formula  symmetry  system  method  remark  result
Mg3Cd2S2Te3  Cm  -  r2SCAN meta-GGA  -  density 4.173 g/cc; average nearest-neighbor distance ⟨d_NN⟩ 2.607 Å; lattice constant a 22.97 Å; b-axis length 4.386 Å; c-axis length 6.097 Å; β (conventional cell) 105.2 deg
PbFe7  I4/mmm  -  GGA-PBEsol  -  density 9.980 g/cc; average nearest-neighbor distance ⟨d_NN⟩ 2.479 Å; lattice constant a 4.031 Å; c-axis length 12.25 Å; Pb-site bond length averaged over the 14 nearest neighbours 2.761 Å
Sc2SeTe2  R-3m  -  rVV10  -  density 5.022 g/cc; average nearest-neighbor distance ⟨d_NN⟩ 2.857 Å; lattice constant a 4.033 Å; c-axis length 29.86 Å; Sc-site bond length averaged over the 6 nearest neighbours 2.870 Å
TaNb2Mo8  C2/m  -  r2SCAN meta-GGA  -  density 10.57 g/cc; average nearest-neighbor distance ⟨d_NN⟩ 2.724 Å; lattice constant a 13.16 Å; b-axis length 4.501 Å; c-axis length 6.960 Å; β (conventional cell) 120.2 deg
Pd6IrCr  P4/mmm  -  GGA-PBEsol  doubtful  density 12.81 g/cc; average nearest-neighbor distance ⟨d_NN⟩ 2.712 Å; lattice constant a 5.430 Å; c-axis length 3.881 Å; Ir-site bond length averaged over the 12 nearest neighbours 2.727 Å
TlAu6La2  P-3m1  -  r2SCAN meta-GGA  -  density 13.31 g/cc; average nearest-neighbor distance ⟨d_NN⟩ 2.917 Å; lattice constant a 6.560 Å; c-axis length 5.567 Å; Tl-site bond length averaged over the 6 nearest neighbours 2.827 Å
Li3PSSe3  Cm  -  GGA-PBEsol  -  density 3.087 g/cc; average nearest-neighbor distance ⟨d_NN⟩ 2.256 Å; lattice constant a 8.245 Å; b-axis length 8.295 Å; c-axis length 6.465 Å; β (conventional cell) 128.7 deg
Mn3Co4Al  Cmmm  Cmmm order with 42% unlike pairs  r2SCAN meta-GGA  -  density 7.783 g/cc; average nearest-neighbor distance ⟨d_NN⟩ 2.445 Å; lattice constant a 5.659 Å; b-axis length 11.36 Å; c-axis length 5.675 Å
Al2V3C2N3  R3m  -  r2SCAN meta-GGA  -  density 5.215 g/cc; average nearest-neighbor distance ⟨d_NN⟩ 2.034 Å; lattice constant a 2.893 Å; c-axis length 35.95 Å; Al-site bond length averaged over the 6 nearest neighbours 2.046 Å
Al5NiRu4  C2/m  -  GGA-PBEsol  -  density 7.696 g/cc; average nearest-neighbor distance ⟨d_NN⟩ 2.534 Å; lattice constant a 12.55 Å; b-axis length 4.181 Å; c-axis length 5.113 Å; β (conventional cell) 105.8 deg
Ca2GaTe4  P21/m  -  r2SCAN meta-GGA  -  density 5.000 g/cc; average nearest-neighbor distance ⟨d_NN⟩ 2.787 Å; lattice constant a 7.817 Å; b-axis length 6.555 Å; c-axis length 8.929 Å; β (conventional cell) 106.5 deg
Sn2Hf2S5Se3  Pm  -  HSE06+D3  -  density 5.592 g/cc; average nearest-neighbor distance ⟨d_NN⟩ 2.570 Å; lattice constant a 6.449 Å; b-axis length 3.676 Å; c-axis length 12.43 Å; β (conventional cell) 92.10 deg
Ag2HgGeO4  Aem2  -  r2SCAN meta-GGA  -  density 7.534 g/cc; average nearest-neighbor distance ⟨d_NN⟩ 1.955 Å; lattice constant a 7.313 Å; b-axis length 7.057 Å; c-axis length 9.446 Å
VMn3  Pm-3m  -  r2SCAN meta-GGA  -  density 8.023 g/cc; average nearest-neighbor distance ⟨d_NN⟩ 2.509 Å; lattice constant a 3.548 Å; Mn-site bond length averaged over the 12 nearest neighbours 2.509 Å
In2TiSe3  P21/m  -  rev-vdW-DF2  -  density 5.718 g/cc; average nearest-neighbor distance ⟨d_NN⟩ 2.700 Å; lattice constant a 7.776 Å; b-axis length 3.744 Å; c-axis length 10.34 Å; β (conventional cell) 97.05 deg
Sn2STe  P4/mmm  -  r2SCAN+rVV10  -  density 5.827 g/cc; average nearest-neighbor distance ⟨d_NN⟩ 3.041 Å; lattice constant a 4.301 Å; c-axis length 6.118 Å; minimum Sn–neighbor distance d_min 3.041 Å